Computed values

When niobium on the tantalum site (site 3 of 5) in W2Ta5CN6 in P3m1 (dopant: Nb, 20%) is calculated with AM05, the DOS within ~0.4 eV of E_F is 0.306 states/eV per atom. We ran mBJ on cubic diamond (carbon) and found that its strong-absorption edge at α = 10 × 10⁴ cm⁻¹ is 6.675 eV, its reflectance R at λ = 589 nm is 15.64 %, its n(589 nm) is 2.308, its Im(ñ) at 589 nm is 0.000, its n(193 nm) is 2.822 and its Im(ñ) at 193 nm is 0.028. Measurements on it find a refractive index of 2.4 (diamond, 293 K). We ran SOGGA on Zr substituting for Hf (4-fold site) in Hf6PdAs2 in P31m (1 in 18) and found that its substitution energy E_sub is 0.00 eV. When a neutral palladium vacancy (next to 10 Pd and 2 Y) in Pd7Y in Fm-3m (supercell size: 32 atoms) is calculated with optPBE-vdW, the DOS within ~0.4 eV of E_F is 1.046 states/eV per atom. When a (100)-oriented surface of OsK2RbO4 in I-4m2 (slab thickness = 6.3 Å) is calculated with r2SCAN+rVV10, the electron affinity (EA) is 2.87 eV. We ran r²SCAN on Cu3Ag5 in Pmm2 and found that its length of lattice vector a is 2.843 Å, its cell parameter along the b axis is 5.763 Å and its lattice parameter c is 7.400 Å. We ran BEEF-vdW on the (100) surface of Y3CuO in Cmcm (3.6 Å film) and found that its DOS within ~0.4 eV of E_F is 0.997 states/eV per atom. We ran CAM-B3LYP on Na2Sb2Se3S in Pm and found that its calculated band gap is 3.71 eV. When Cd substituting for Zn in Mg5AgZn2 in I4/mcm (12.5% Cd) is calculated with HSE, the DOS within ~0.4 eV of E_F is 0.289 states/eV per atom. We ran BEEF-vdW on AuBa2O2I in R-3m and found that its shear modulus (VRH average) is 13.23 GPa, its modulus of elasticity (Hill average) is 35.26 GPa, its C11 is 57.68 GPa, its C12 is 29.23 GPa and its C13 is 21.14 GPa. When TaVO4 in P21/c is calculated with GGA-PBEsol, the formation energy is -2.65 eV/atom. When In2Ga2Al2AsSb5 in P1 is calculated with HSE, the average distance from In to its 4 nearest neighbors is 2.780 Å. When the (101) surface of AgCu9 in P4/m (12.2 Å film) is calculated with r²SCAN, the vacuum work function is 4.37 eV. We ran GGA-PBEsol on VTi4Ge3 in I4/mcm and found that its bulk modulus is 155 GPa. When a neutral ruthenium vacancy (next to 6 Hf and 6 Ru) in RuWHfC in P-6m2 (supercell size: 32 atoms) is calculated with MGGAC, the DOS within ~0.4 eV of E_F is 0.536 states/eV per atom. We ran r²SCAN on La3Ni4In2 in C2/m (remark: doubtful: it includes the strain energy of another functional's geometry) and found that its formation energy is -0.40 eV/atom. When the (001) surface of Ni2PtF8 in C2/m (8.3 Å film) is calculated with HISS (remark: not the ground state), the electron affinity (EA) is 4.59 eV. When scandium on the zirconium site in AlNiZr in P-62m (1-in-9 replacement) is calculated with GGA-PBEsol, the DOS within ~0.4 eV of E_F is 0.571 states/eV per atom. When neutral antisite chromium on the molybdenum sublattice in CrMoC in P3m1 (27-atom cell, chemical potentials of the pure elements) is calculated with HSE (remark: doubtful: it includes the strain energy of another functional's geometry), the defect formation enthalpy ΔH_f is 1.37 eV. When AlGaAu2Ca in P4/nmm is calculated with GGA-PBEsol, the C33 is 127.3 GPa, the C44 is 24.69 GPa, the VRH Poisson's ratio is 0.390, the polycrystalline P-wave velocity is 3.623 km/s, the transverse wave speed c_T in a polycrystalline solid is 1.540 km/s and the Debye temperature from elastic constants is 191.5 K. We ran WC on the (100) surface of Hf3ZnGa3 in C2/m (9.5 Å film) (remark: doubtful: it includes the strain energy of another functional's geometry) and found that its surface energy σ is 2.04 J/m^2. We ran r²SCAN on cadmium on the sodium site in MgNaSb in P4/nmm (dopant: Cd, 25%) and found that its length of lattice vector a is 4.636 Å, its lattice parameter c is 7.465 Å, its doped-site bond distance d_avg, averaged over the 13 nearest neighbours is 3.555 Å and its per-atom volume change ΔV/V_0 is -2.509 %. When In4PdIrBa2 in Amm2 is calculated with GGA-PBEsol, the cell volume per atom is 25.4 Å3/atom. We ran HSE on a (10-10)-oriented surface of cesium auride oxide (Cs3AuO) in P63/mmc (slab thickness = 6.7 Å) and found that its calculated E_g^dir is 2.368 eV.